{"compound": "Hf2ZrNi4Bi2Sb2", "space_group": "I-42m, no. 121", "method": "DFT-r2SCAN", "average phonon frequency of the Hf atoms [1/cm]": 128, "average phonon frequency of the Zr atoms [1/cm]": 178, "average phonon frequency of the Ni atoms [1/cm]": 199, "average phonon frequency of the Bi atoms [1/cm]": 104, "average phonon frequency of the Sb atoms [1/cm]": 148}
{"compound": "melilite-type Y2Be2SiO7", "method": "DFT-r2SCAN", "average phonon frequency of the Y atoms [1/cm]": 187, "average phonon frequency of the Be atoms [1/cm]": 692, "average phonon frequency of the Si atoms [1/cm]": 598, "average phonon frequency of the O atoms [1/cm]": 496}
{"compound": "SrCr2P2", "space_group": "I4/mmm", "method": "DFT-r2SCAN", "average phonon frequency of the Sr atoms [1/cm]": 104, "average phonon frequency of the Cr atoms [1/cm]": 210, "average phonon frequency of the P atoms [1/cm]": 265}
{"compound": "Bi12NbO20", "space_group": "I23, no. 197", "method": "DFT-r2SCAN", "average phonon frequency of the Bi atoms [1/cm]": 100, "average phonon frequency of the Nb atoms [1/cm]": 258, "average phonon frequency of the O atoms [1/cm]": 350}
{"compound": "AgMnCrS4", "space_group": "Imma, no. 74", "method": "DFT-r2SCAN", "phonon band centre [1/cm]": 226, "Debye temperature from the mean phonon frequency [K]": 433, "largest gap in the phonon spectrum [1/cm]": 0, "ZPE [meV/atom]": 42.0, "isochoric specific heat capacity (298 K) [J g⁻¹ K⁻¹]": 0.455}
{"compound": "NbO2", "space_group": "C2/m, no. 12", "method": "DFT-r2SCAN", "average phonon frequency of the Nb atoms [1/cm]": 250, "average phonon frequency of the O atoms [1/cm]": 424}
{"compound": "YSiO", "space_group": "R-3m", "method": "DFT-r2SCAN", "average phonon frequency of the Y atoms [1/cm]": 177, "average phonon frequency of the Si atoms [1/cm]": 304, "average phonon frequency of the O atoms [1/cm]": 394}
{"compound": "BaCu2GeS4", "space_group": "P3_121, no. 152", "method": "DFT-r2SCAN", "average phonon frequency of the Ba atoms [1/cm]": 93, "average phonon frequency of the Cu atoms [1/cm]": 105, "average phonon frequency of the Ge atoms [1/cm]": 206, "average phonon frequency of the S atoms [1/cm]": 249}
{"compound": "Ag2HgSnTe3S", "space_group": "Cm, no. 8", "method": "r²SCAN+rVV10", "phonon band centre [1/cm]": 111, "Debye temperature from the mean phonon frequency [K]": 213, "largest gap in the phonon spectrum [1/cm]": 61, "ZPE [meV/atom]": 20.6, "isochoric specific heat capacity (298 K) [J g⁻¹ K⁻¹]": 0.203}
{"compound": "SrLaCoO4", "space_group": "I4mm", "method": "r²SCAN+U", "average phonon frequency of the Sr atoms [1/cm]": 156, "average phonon frequency of the La atoms [1/cm]": 144, "average phonon frequency of the Co atoms [1/cm]": 322, "average phonon frequency of the O atoms [1/cm]": 389}
{"compound": "Li2WO4", "space_group": "R-3, no. 148", "method": "DFT-r2SCAN", "average phonon frequency of the Li atoms [1/cm]": 404, "average phonon frequency of the W atoms [1/cm]": 190, "average phonon frequency of the O atoms [1/cm]": 462}
{"compound": "RuIrO4", "space_group": "Cmmm, no. 65", "method": "DFT-r2SCAN", "phonon band centre [1/cm]": 436, "Debye temperature from the mean phonon frequency [K]": 836, "largest gap in the phonon spectrum [1/cm]": 51, "ZPE [meV/atom]": 81.1, "isochoric specific heat capacity (298 K) [J g⁻¹ K⁻¹]": 0.288}
{"compound": "Fe2Sc2O7", "space_group": "Fd-3m", "method": "r²SCAN+U", "average phonon frequency of the Fe atoms [1/cm]": 289, "average phonon frequency of the Sc atoms [1/cm]": 195, "average phonon frequency of the O atoms [1/cm]": 389}
{"compound": "RbInP2O7", "space_group": "P2_1/c, no. 14", "method": "DFT-r2SCAN", "average phonon frequency of the Rb atoms [1/cm]": 78, "average phonon frequency of the In atoms [1/cm]": 177, "average phonon frequency of the P atoms [1/cm]": 646, "average phonon frequency of the O atoms [1/cm]": 511}
{"compound": "Rb4SnO4", "space_group": "P-1", "method": "DFT-r2SCAN", "average phonon frequency of the Rb atoms [1/cm]": 84, "average phonon frequency of the Sn atoms [1/cm]": 188, "average phonon frequency of the O atoms [1/cm]": 329}
{"compound": "C40 HfSn2", "method": "DFT-r2SCAN", "average phonon frequency of the Hf atoms [1/cm]": 105, "average phonon frequency of the Sn atoms [1/cm]": 121}
{"compound": "AgInCr4S8", "space_group": "F-43m", "method": "DFT-r2SCAN", "average phonon frequency of the Ag atoms [1/cm]": 92, "average phonon frequency of the In atoms [1/cm]": 130, "average phonon frequency of the Cr atoms [1/cm]": 234, "average phonon frequency of the S atoms [1/cm]": 272}
{"compound": "NiP2O6", "space_group": "C2/c, no. 15", "method": "r²SCAN+U", "average phonon frequency of the Ni atoms [1/cm]": 219, "average phonon frequency of the P atoms [1/cm]": 645, "average phonon frequency of the O atoms [1/cm]": 540}
{"compound": "Cs4Ga2Se5", "space_group": "P-1, no. 2", "method": "r²SCAN+rVV10", "average phonon frequency of the Cs atoms [1/cm]": 55, "average phonon frequency of the Ga atoms [1/cm]": 176, "average phonon frequency of the Se atoms [1/cm]": 121}
{"compound": "TmCrO4", "space_group": "I4_122, no. 98", "method": "r²SCAN+U", "average phonon frequency of the Tm atoms [1/cm]": 129, "average phonon frequency of the Cr atoms [1/cm]": 406, "average phonon frequency of the O atoms [1/cm]": 429}
{"compound": "RbAuBr3", "space_group": "C2/m", "method": "r²SCAN+rVV10", "average phonon frequency of the Rb atoms [1/cm]": 54, "average phonon frequency of the Au atoms [1/cm]": 94, "average phonon frequency of the Br atoms [1/cm]": 100}
{"compound": "AgCuGaF6", "space_group": "C2/c, no. 15", "method": "DFT-r2SCAN", "average phonon frequency of the Ag atoms [1/cm]": 83, "average phonon frequency of the Cu atoms [1/cm]": 205, "average phonon frequency of the Ga atoms [1/cm]": 248, "average phonon frequency of the F atoms [1/cm]": 297}
{"compound": "Cu3PtO6", "space_group": "R3, no. 146", "method": "DFT-r2SCAN", "phonon band centre [1/cm]": 354, "Debye temperature from the mean phonon frequency [K]": 679, "largest gap in the phonon spectrum [1/cm]": 0, "ZPE [meV/atom]": 65.8, "isochoric specific heat capacity (298 K) [J g⁻¹ K⁻¹]": 0.399}
{"compound": "GdInO3", "space_group": "P63cm", "method": "DFT-r2SCAN", "average phonon frequency of the Gd atoms [1/cm]": 136, "average phonon frequency of the In atoms [1/cm]": 178, "average phonon frequency of the O atoms [1/cm]": 405}
{"compound": "BaMo(BO3)2", "space_group": "P-1, no. 2", "method": "r²SCAN+U", "average phonon frequency of the Ba atoms [1/cm]": 88, "average phonon frequency of the Mo atoms [1/cm]": 247, "average phonon frequency of the B atoms [1/cm]": 892, "average phonon frequency of the O atoms [1/cm]": 480}
{"compound": "Na2UF6", "space_group": "P-3", "method": "r²SCAN+U", "average phonon frequency of the Na atoms [1/cm]": 168, "average phonon frequency of the U atoms [1/cm]": 134, "average phonon frequency of the F atoms [1/cm]": 269}
{"compound": "Ba4MnSn3O12", "space_group": "Im-3m, no. 229", "method": "r²SCAN+U", "average phonon frequency of the Ba atoms [1/cm]": 117, "average phonon frequency of the Mn atoms [1/cm]": 288, "average phonon frequency of the Sn atoms [1/cm]": 218, "average phonon frequency of the O atoms [1/cm]": 376}
{"compound": "Nb4CoNi", "space_group": "I422", "method": "DFT-r2SCAN", "average phonon frequency of the Nb atoms [1/cm]": 159, "average phonon frequency of the Co atoms [1/cm]": 204, "average phonon frequency of the Ni atoms [1/cm]": 222}
{"compound": "SbOF3", "space_group": "P-1, no. 2", "method": "r²SCAN+rVV10", "average phonon frequency of the Sb atoms [1/cm]": 235, "average phonon frequency of the O atoms [1/cm]": 483, "average phonon frequency of the F atoms [1/cm]": 330}
{"compound": "Zn2CrV3O8", "space_group": "R-3, no. 148", "method": "r²SCAN+U", "average phonon frequency of the Zn atoms [1/cm]": 189, "average phonon frequency of the Cr atoms [1/cm]": 311, "average phonon frequency of the V atoms [1/cm]": 294, "average phonon frequency of the O atoms [1/cm]": 474}
{"compound": "NaSrRhH6", "space_group": "F-43m, no. 216", "method": "DFT-r2SCAN", "average phonon frequency of the Na atoms [1/cm]": 143, "average phonon frequency of the Sr atoms [1/cm]": 123, "average phonon frequency of the Rh atoms [1/cm]": 167, "average phonon frequency of the H atoms [1/cm]": 1086}
{"compound": "YBiCu2O2S2", "space_group": "P4mm, no. 99", "method": "DFT-r2SCAN", "average phonon frequency of the Y atoms [1/cm]": 170, "average phonon frequency of the Bi atoms [1/cm]": 102, "average phonon frequency of the Cu atoms [1/cm]": 92, "average phonon frequency of the O atoms [1/cm]": 411, "average phonon frequency of the S atoms [1/cm]": 219}